r2SCAN on r2SCAN+rVV10 geometries run on dehydrated a-SiO2 (strained, exposed Si sites, 1.4 free OH nm⁻²), C atom (bonded to H, N and C, and to Si of the surface) of intact adsorbed pyrrole, adsorbed at a surface density of 0.69 × 10¹⁴ per cm² (remark: one small patch, and a learned potential made the glass; the surface is metastable, as it has a lower form) finished: ground-state Bader charge of C = -0.04 e, atoms-in-molecules (AIM) charge on C with the core vacancy present and its charge counted = -0.92 e, change in adsorbate Bader electron population from the ground state to the core-hole state (overestimates electron transfer) = 0.16
transition-state theory on rev-vdW-DF2//r2SCAN+rVV10 run on H-passivated Ge(100)-2×1 with each dimer atom bonded to one H, reaction Ge-H* + SiMe3(NMe2) → Ge-NMe2* + SiHMe3 (SiMe3(NMe2) = (dimethylamino)trimethylsilane), 10 Pa gas pressure, 1.28 nm² cell (remark: this method missed its lab check on sticking probabilities; with estimated vibrations) finished: log10(k/s⁻¹) from the adsorbed state at 250 °C = -4.3
CCSD(T)//ωB97X-D3(BJ) run on dissociative electron attachment to gas-phase FeI(CO) yielding Fe(CO)⁻ + I (remark: not checked against measurements) finished: thermochemical threshold E_th(0 K) = 2.51 eV
LAK on r2SCAN geometries run on amorphous InGaZnO_x (In/Ga/Zn molar ratio 5/1/6), Zn atom (neighbours O at 1.88, 1.94 and 2.11 Å; H at 1.62 Å; nearest metal Zn at 2.72 Å; 1.62 Å from the defect) at interstitial H (charge -1; as H on metal; nearest metals Zn at 1.6 Å, In at 2.0 Å, Zn at 3.0 Å, Ga at 3.1 Å and Zn at 3.2 Å) (remark: such values missed their lab check; a learned potential made the glass; usually not the lowest form at this charge) finished: C_Q (e²qQ/h) of ⁶⁷Zn = 29.7 MHz, asymmetry parameter η of the electric field gradient tensor = 0.53
rev-vdW-DF2//r2SCAN+rVV10 run on clean 2×1 Si(001) with all top-layer sites occupied by antimony, reaction N (adatom) + Sb (top layer) → N (top layer) + Sb (adatom) (an adatom's exchange into the top layer), surface supercell of 2.36 nm² (remark: not checked against measurements) finished: energy change of the reaction = -2.20 eV
r2SCAN with semicore states run on amorphous InGaZnO_x (In/Ga/Zn molar ratio 2/2/1), O atom (bonded to 2 Ga and 1 Zn at 1.84 to 1.95 Å), quenched sample no. 8, free of defects (remark: such values missed their lab check; a learned potential made the glass) finished: ¹⁷O quadrupolar coupling constant C_Q = 5.14 MHz
transition-state theory on HSE06-D3(BJ)//r2SCAN+rVV10 run on biaxially strained (−1.5%) clean Si(001)-(2×1), reaction SiH3CH3(g) → SiH2CH3* + H* (dissociative adsorption) at the two atoms of one dimer (bare Si and bare Si), surface supercell of 2.29 nm² (remark: r2SCAN+rVV10 missed its lab check on barriers) finished: log10(k/s⁻¹) from the adsorbed state at 800 °C = 10.6, log10(k/s⁻¹) from the adsorbed state at 1000 °C = 10.8
DFT (PBEsol) run on polar o-Hf0.5Zr0.5O2 with 3.12% of the cations replaced by Zn and 1.56% of the O sites left vacant as compensation, zero stress, single Zr16Hf15ZnO63 SQS, lowest-energy unconstrained switching path found, 32 f.u. reversed (remark: not checked against measurements) finished: polarization switching barrier = 36.7 meV per formula unit
RPBE ΔSCF on r2SCAN+rVV10 geometries run on (111) face of TiN with NH filling all positions of the missing next nitrogen layer, surface N atom (bonded to H and 3 Ti, and to Hf of the adsorbate; 0.1 Å above the adsorbate-free surface's top heavy atom; one of 2 alike) beside the adsorbed product of the step N-H* + Hf(NMe2)4 → N-Hf(NMe2)3* + HNMe2, adsorbed at a surface density of 1.08 × 10¹⁴ per cm² (remark: its lab check passed, but had no case like this; an idealized termination; the product may have lower forms) finished: BE(N 1s) relative to the Fermi edge with single-line experimental calibration = 396.88 eV, XPS chemical shift of N 1s from the substrate component = -0.34 eV
RPBE run on manganese in fcc copper at the (111)/(-1-15)[1-10] asymmetric tilt boundary (Σ = 9), 1 solute atom per 1.00 nm² (remark: only its sign in r2SCAN was checked against measurements) finished: change in ideal work of separation per segregant atom, Rice-Wang thermodynamic model, segregant remaining at its as-fractured site (negative if embrittling) = 0.23 eV
r2SCAN+rVV10 run on Al2O3 (bulk) (R-3c), etch reaction 1/2 Al2O3(s) + 3 Hhfac(g) → Al(hfac)3(g) + 1.5 H2O(g) finished: net reaction energy per atom removed = -0.64 eV
r2SCAN+rVV10 run on Mo(110) (clean surface), reaction MoCl5 → MoCl4* + Cl* at a full inhibitor layer of CF3COOH (bound by CF3COOH → C2OF3* + O* + ½ H2; 3.9 per nm²), less one molecule per cell,, supercell area of 1.54 nm² (remark: not checked against measurements; from a constrained structure, not a true saddle; the inhibitors move aside, over an unknown barrier) finished: transition-state energy relative to the separated reactants = -2.13 eV, transition-state energy relative to the adsorbed state = 0.38 eV
r2SCAN meta-GGA run on low-density amorphous InGaZnO4 (4.75 g/cm³), O atom (bonded to 2 Ga and 1 Zn; 2.76 Å from the defect) at an O vacancy holding one H (charge -1; as H on metal; the missing O was bonded to 2 In and 1 Ga; nearest metals Ga at 1.7 Å, In at 1.9 Å, Ga at 3.3 Å, Zn at 3.6 Å and In at 3.7 Å) (remark: such values missed their lab check; a learned potential made the glass; it may ionize in a larger cell; metals trap two of the electrons, and in HSE06 such forms are almost never as stable as charge +1) finished: ¹⁷O quadrupolar coupling constant C_Q = 5.05 MHz, asymmetry parameter η of the electric field gradient tensor = 0.44
r2SCAN+rVV10 run on free-standing (111) slab of polar orthorhombic (Pca21) ZrO2 with 5 cation layers, c-axis polarization, 46 Å² cell, 3 H2O added to each surface, 1 H⁺ relocated from the positively poled to the negatively poled surface (remark: not checked against measurements) finished: cation interlayer relaxation Δd_1,2 vs. bulk (counted from the P+ surface) = -1.3 %, cation interlayer relaxation Δd_2,3 vs. bulk (counted from the P+ surface) = -0.4 %, cation interlayer relaxation Δd_3,4 vs. bulk (counted from the P+ surface) = -0.1 %, cation interlayer relaxation Δd_4,5 vs. bulk (counted from the P+ surface) = -0.2 %
r2SCAN with semicore states run on amorphous InGaZnO_x (In/Ga/Zn molar ratio 1/1/4), Zn atom (bonded to 5 O at 1.96 to 2.22 Å), quenched sample no. 3, free of defects (remark: such values missed their lab check; a learned potential made the glass) finished: C_Q (e²qQ/h) of ⁶⁷Zn = 17.0 MHz
r2SCAN meta-GGA run on monoclinic hafnium dioxide, substitutional P impurity at the Hf site, μ_tot(q = 0) = 1 μB, μ_tot(q = -1) = 0 μB (remark: one charge is never the lowest (negative U)) finished: mass-weighted displacement ΔQ between charge states 0 and -1 = 2.10 amu^½ Å, max. atomic displacement, 0/-1 = 0.13 angstrom